Simulation summary

* FeGe16Si6O44(PO4) [P1], (-111) surface: r2SCAN (remark: may be polar) surface energy σ 1.18 J m-2
* ZrZn3 (11-20) surface [P6_3/mmc]: r2SCAN surface energy σ 1.44 J m-2
* GdIn13Se21 [P3]: r2SCAN+rVV10 (remark: the magnetic order is undecided) magnetization M 0.20 μB/atom
* LiCu3Ti2O6 [C2/m]: HSE06 computed E_g 2.47 eV
* BAs [R3m]: HSE06+D3 magnetization M 0.00 μB/atom
* manganese(II) oxide [P6_3/mmc]: r2SCAN calculated density 4.76 g/cm³, energy relative to competing phases 31 meV/atom, cohesive energy of the solid 4.91 eV/atom [lab value: MnO (manganosite, Fm-3m): density 5.36 g/cm³; MnO (rock-salt, Fm-3m): cohesive energy 4.75 eV per atom]
* SrNi7Al8 (001) surface [P4/mmm], nonmagnetic calculation: r2SCAN WF 2.13 eV
* LiSbO2 [C2/c]: HSE06 computed E_g 3.58 eV
* Mg3Hf4TiN8 [P-4m2]: revTPSS calculated density 8.98 g/cm³, D(E_F) 0.16 per eV per atom
* K3Hg [Cmcm]: r2SCAN+rVV10 magnetization M 0.00 μB/atom
* KBa7Hf8N16 [R-3m]: r2SCAN shear modulus of elasticity 90 GPa, elastic modulus 225 GPa
* Na4Mg3ZnH12 [P-1]: DD-r2SCANH with spin-orbit coupling computed E_g 4.40 eV
* Ba2Cu2HfS5 [C2/m]: r2SCAN average volume per atom 22.2 A^3/atom
* PdSbO4 [P21212]: r2SCAN calculated density 7.07 g/cm³, energy relative to competing phases 46 meV/atom, cohesive energy of the solid 4.01 eV/atom
* MgSnSb2 [I-42d], Al on Sn's site: the study of a defect (r2SCAN+rVV10, against HSE06's band edges) defect formation energy at mid-gap under the most favorable growth conditions 0.22 eV
* Ta2W17Ir [P4/nmm]: r2SCAN magnetization M 0.00 μB/atom
* Fe4Ni5 [C2/m]: r2SCAN magnetization M 1.69 μB/atom
* CaHg3Cd3O6(OH)Cl [Cm]: G0W0 from r2SCAN (with r2SCAN's spin-orbit coupling added) minimum vertical band gap from one-shot GW with spin-orbit coupling 2.15 eV, smallest vertical gap minus band gap by single-shot GW including spin-orbit effects 0.00 eV
* KTiW6Si14N28 [P-6]: r2SCAN+rVV10 calculated density 5.42 g/cm³, energy relative to competing phases 22 meV/atom, cohesive energy of the solid 6.35 eV/atom, D(E_F) 0.10 per eV per atom
* Rb2Sr3Si4Te4O24 [R-3]: r2SCAN+rVV10 calculated density 4.91 g/cm³, energy relative to competing phases 35 meV/atom, cohesive energy of the solid 5.09 eV/atom
* Hf2OsSi2 [P4/mbm]: r2SCAN formation energy from the elements -0.89 eV/atom
* HfNiSi [Pnma]: r2SCAN r.m.s. velocity on the Fermi surface 2.59 10⁵ m/s, ħω_p,a 1.02 eV, plasma energy along the b direction 1.22 eV, unscreened plasma frequency along c 1.08 eV
* LuY2In3O9 (11-20) surface [P6_3cm], slab: large: the study of adsorption in HSE06 (starting from r2SCAN's structures) E_ads of OH (HSE06) 1.34 eV
* Cs4ZnSe3 [P2_1/m]: r2SCAN bulk modulus K 14 GPa
* CaMg2N2 [P-3m1]: r2SCAN electronic contribution to the dielectric constant from r2SCAN 5.16
* Nd4TeSe5 [I-4]: r2SCAN+rVV10 formation energy from the elements -2.12 eV/atom
* MgZr2TiN4 [P4_2/mmc], H at an interstitial site (H_i): r2SCAN E_bind (single H interstitial) -1.53 eV, relaxation volume of one H interstitial 4.5 Å³, H-induced change in net cell magnetic moment (one atom added) 0.00 Bohr magnetons
* calcium iridate [R-3]: r2SCAN shear modulus of elasticity 46 GPa, elastic modulus 125 GPa
* HfZr2C3 (001) surface [Immm]: r2SCAN surface energy σ 1.77 J m-2
* SrTa2O6 [P-31m]: HSE06 computed direct gap E_g^dir 6.10 eV, calculated density 6.95 g/cm³, energy relative to competing phases 16 meV/atom [lab value: SrTa2O6 (orthorhombic, Pnma): band gap 4.4 eV]
* La2Cu2Ge2NH [P-4m2]: r2SCAN average volume per atom 17.8 A^3/atom
* Na2HgIn [F-43m]: r2SCAN+rVV10 formation energy from the elements -0.23 eV/atom